Simulation summary

With HSE06, we obtain for an N dangling bond (backed by two Si and one Ga) with added H near the interface of Si3N4 on the polar faces of GaN (1.3 Å into the amorphous Si3N4 from interface 1, the Ga face, (0001), of GaN against Si3N4) (remark: one site in one model; a lower structure may be missing; not checked against measurements) a H binding energy (positive if bound) relative to interstitial H 1.8 Å into amorphous Si3N4, Fermi level at mid-gap of GaN of -0.17 eV and an Eb (>0 bound) vs. interstitial H at 1.8 Å in a-Si3N4, EF = E_CBM(GaN) of -0.17 eV.